Simulation summary

Compound; Symmetry; Case; Functional; V/N [Å3/atom]
Sr3Ti2HfO9; P4/mmm; +1.5% biaxial strain in the (001) plane; GGA-PBE; 13.2